DFT results

[r2SCAN] Sr3Al2N4 (Pnna), at 600 K: cubic anharmonic force as a percentage of the harmonic force at classical thermal displacements = 20, four-phonon percentage of the total scattering rate of heat-carrying phonons = 11, percentage of lattice thermal conductivity from wave-like tunnelling = 31